Task: estimate the r2SCAN+U, at the excited state's structure result for CaMgSiS4 (space group Pnma, No. 62).
Answer: Eu²⁺ 5d electron binding energy relative to the conduction band edge 0.41 eV